We ran r2SCANh on Zn$_{5}$HgSe$_{6}$ (space group P1) and found that its onset of strong absorption (10 per μm) is 2.912 eV, its reflectance at 589 nm is 27.68 %, its refractive index at 589 nm is 3.212, its extinction coefficient at 589 nm is 0.160, its refractive index at 193 nm is 2.126 and its extinction coefficient at 193 nm is 2.220. We ran BEEF-vdW on YSc$_{2}$Hf$_{3}$N$_{6}$ (space group C2/m) (+3% biaxial strain in the (010) plane) and found that its density of states within about 0.4 eV of the Fermi level is 0.262 states/eV per atom.